{"compound": "MoCr3N", "space_group": "Pm-3m", "method": "r2SCAN", "bulk elastic modulus [GPa]": 177}